Crystal  Space group  Functional  Real part of the refractive index for E ∥ a at 589 nm  Index of refraction for b-polarized light (589 nm)  Refractive index at 589 nm for light polarized along c
RbAgH2Br4  I222  r2SCAN+rVV10 shifted to the HSE06 gap  1.97  1.87  1.74